Simulation summary

We ran r²SCAN on Sc3Tl2InTe6 in C2/m (remark: without LO-TO splitting) and found that its highest zone-center phonon is 233 cm⁻¹.
When ordered Y3Zn2Al0.5Ga0.5 in C2/m is calculated with r²SCAN (remark: without LO-TO splitting), the highest zone-center phonon is 250 cm⁻¹.
We ran LDA on LiVTe2 in P63/mmc (-1% biaxial strain in the (0001) plane) (remark: without LO-TO splitting) and found that its highest zone-center phonon is 351 cm⁻¹.
We ran SevenNet-0 (machine-learned potential) on RbReCl6 in R-3 (-1% biaxial strain in the (10-10) plane) (remark: without LO-TO splitting) and found that its highest zone-center phonon is 329 cm⁻¹.
We ran GGA-PBEsol on Heusler alloy TiRu2Ge (+5.4% shear strain between [110] and [001]) (remark: without LO-TO splitting) and found that its highest zone-center phonon is 256 cm⁻¹.
We ran r²SCAN on PdNiGe2Si2 in R-3m (remark: without LO-TO splitting) and found that its highest zone-center phonon is 281 cm⁻¹.
We ran MACE-MPA-0 (machine-learned potential) on SbAuNiSn in P3m1 (remark: without LO-TO splitting) and found that its highest zone-center phonon is 191 cm⁻¹.
We ran GGA-PBEsol on CsNaCdS2 in P3m1 (remark: without LO-TO splitting) and found that its highest zone-center phonon is 279 cm⁻¹.
We ran GGA-PBEsol on BaPdSn2 in R-3m (remark: without LO-TO splitting) and found that its highest zone-center phonon is 162 cm⁻¹.
When NbRh3 in Pm-3m is calculated with optPBE-vdW (remark: without LO-TO splitting), the highest zone-center phonon is 210 cm⁻¹.
When K2SnTaO6 in Fm-3m is calculated with SevenNet-l3i5 (machine-learned potential) (remark: without LO-TO splitting), the highest zone-center phonon is 841 cm⁻¹.
We ran GGA-PBEsol on Rb2AuI in R-3m (remark: without LO-TO splitting) and found that its highest zone-center phonon is 84 cm⁻¹.